Hg$_2$I$_2$Sn (Cmmm, no. 65) by r²SCAN+rVV10 → Hg 5d partial density of states at the Fermi level per eV per Hg atom 0.002, Sn 5s partial density of states at the Fermi level per eV per Sn atom 0.032, Sn 5p partial density of states at the Fermi level per eV per Sn atom 0.12, I 5p partial density of states at the Fermi level per eV per I atom 0.027
Ba3Fe2IrO9 (P63mc) by r²SCAN+U → dE_g/dP -10.3 meV/GPa, calculated ∂E$_g$/∂(ln V) 1.30 eV, calculated V(∂E$_g$^dir/∂V) 2.63 eV, volume scaling exponent of the magnetic moment 0.11, K 126 GPa
C$_6$H$_{14}$N$_4$O$_6$ (P2$_1$/c, no. 14) by r²SCAN+rVV10 → conduction-band density-of-states effective mass 14 m0, electron effective density of states (Nc) at 300 K 1.4e+21 cm^-3, energy offset of the second conduction band from the first 0.00 eV, effective mass of holes 8.3 m0, hole density-of-states effective mass 8.6 m0, valence band effective density of states N$_v$ at 300 K 6.3e+20 cm^-3
CaP$_2$Pt$_7$Sb$_2$ (I4/mmm, no. 139) by DFT (r2SCAN) → interband ε$_2$ at 3 eV 12, interband ε$_2$ at 5 eV 6.6